Simulation summary

The (10-12) facet of LaAl<sub>2</sub>Si<sub>2</sub> [P-3m1, no. 164] was studied in DFT (r2SCAN), where its surface energy per unit area equals 0.89 J m⁻². The (0001) facet of CaIn<sub>2</sub>Se<sub>4</sub> [R-3m, no. 166] was studied in r2SCAN+rVV10, where its ionization potential (IP) equals 5.44 eV. Within DFT (r2SCAN), Sr<sub>3</sub>Mn<sub>2</sub>O<sub>7</sub> [I4/mmm, no. 139] is found to have a net magnetization of 0.00 μB/atom. SnTe<sub>5</sub> [P2/m, no. 10] was studied in optB86b-vdW, where its volume per atom equals 32.2 Å3/atom.